rev-vdW-DF2 predicts that Ta(cyclo[CCHCHCHCH]) adsorbed on Si-terminated TaSi2(10-12) precovered with 11.8 Si per nm² (1.53 nm² cell) has a shortest interfacial Ta–Si bond, adsorbate Ta to surface Si of 2.46 Å, a nearest-neighbour distance from adsorbate Ta to surface Ta of 3.46 Å, a shortest interfacial C–Si bond, adsorbate C to surface Si of 1.90 Å, a maximum Ta–C bond distance in the adsorbate of 2.42 Å and a maximum C-C bond length within the adsorbate of 1.44 Å.